Computed values

crystal; symmetry; system; method; remark; work function [eV]
CrTa₅; #65; (100) surface, 9.2 Å film; HISS+SOC; -; 4.96
PdNb2S4Se2; C2/m; sheet, 2 layers; HSE06+D3(BJ); doubtful; 5.44
TiMoSe4; -; As substituting for Se (next to 1 Mo and 2 Ti) in a sheet, 4.17% As; hybrid DFT (HSE06); -; 5.64
SnZr₂Mg; #139; (100) surface, 8.6 Å film; MS1; -; 3.74
Sc₂C (discandium carbide); #164; (11-20) surface, 11.5 Å film; hybrid DFT (HSE06); -; 3.02
Zn2WMoN4; P-6m2; (11-20) surface, 7.2 Å film; r²SCAN+SOC; -; 4.07
ZnAuNi₂; #59; (100) surface, 6.4 Å film; hybrid DFT (HSE06); -; 4.82
Cd₂SrGe₂; #139; (100) surface, 4.5 Å film; hybrid DFT (HSE06); -; 3.24
HfCu₂Sr₂Se₅; #12; (010) surface, 6.0 Å film; DFT (r2SCAN); -; 4.24
MoZrSi; #62; (001) surface, 12.3 Å film; MS-B86bl; -; 3.93
NaSnBr₃ (sodium tin bromide); -; S substitutional on Br (next to 3 Na and 3 Sn) in a sheet, 1 in 12; r²SCAN+D3(BJ)+SOC; doubtful; 6.03
Pd₆Y₂B; #166; (0001) surface, 4.6 Å film; HSE12s; -; 4.09
CuAgCo; #12; (110) surface, 10.1 Å film; DFT (r2SCAN); -; 3.99
Mg3Ir2PdIn3; P-62m; (10-10) surface, 13.3 Å film; DFT (PBEsol); -; 4.18
TiSc₅As₆; #12; (010) surface, 11.4 Å film; hybrid DFT (HSE06); -; 3.68
V₅TaC₄; #12; (100) surface, 6.1 Å film; WC; -; 3.90
Al₂NbZr₃C₂; #156; (11-20) surface, 8.1 Å film; DFT (PBEsol); -; 3.11
Co₄WTa; #186; (10-10) surface, 4.0 Å film; hybrid DFT (HSE06); -; 4.18
Ga₂Ca₈Si; #12; (110) surface, 9.9 Å film; DFT (PBEsol); -; 2.87
MoWTi₂C₄; #160; (11-20) surface, 4.6 Å film; hybrid DFT (HSE06); -; 4.40
Zn₂CuTa; -; (110) slab, about 8 Å thick, with Co for the outermost Cu; WC; -; 3.82
AlCuV; #129; (100) surface, 7.6 Å film; DFT (r2SCAN); -; 3.77
La₅NS₄; #139; (110) surface, 11.5 Å film; r²SCAN+rVV10; -; 1.91
Zn₂AgPt₂; #127; (101) surface, 10.5 Å film; hybrid DFT (HSE06); -; 4.33
ZnFeTa₄; #124; (101) surface, 5.8 Å film; DFT (PBEsol); -; 4.42
ZnCo₃; #123; (110) surface, 5.3 Å film; DFT (LDA); -; 5.01
Mg2LaZn2; -; (100) film, about 9 Å thick (on the ordered crystal's own axes), with Ce for the outermost La; hybrid DFT (HSE06); -; 3.36
Bi₂Ti₆N; #164; (0001) surface, 19.2 Å film; DFT (PBEsol); -; 4.01
Zr₂HfS₆; -; Ta substitutional on Hf in a sheet, 1 in 4; DFT (PBEsol); doubtful; 5.31
Y3CuGa2Al3; P-62m; (10-10) surface, 17.9 Å film; vdW-DF2; -; 3.54
Al₃ZnCo₂; #123; (110) surface, 8.1 Å film; DFT (r2SCAN); -; 4.60
YCaSeS; #160; (11-20) surface, 7.9 Å film; DFT (r2SCAN); -; 2.41